Task: estimate the r2SCAN+rVV10 result for a substrate-free Hf0.5Zr0.5O2 film with a thickness of 8 cation layers, cut parallel to the (110) plane of the polar Pca21 crystal (polar axis c, Hf and Zr in alternate planes, with 3 HF taken up on each face per 37 Å² cell) (remark: not checked against measurements; sensitive to the arrangement of H).
Answer: absolute electrostatic potential energy difference between the vacuum regions on either side of the slab 0.00 eV and ionization energy shift with respect to the bare film (referenced to the bulk band edge, average of both faces) 1.75 eV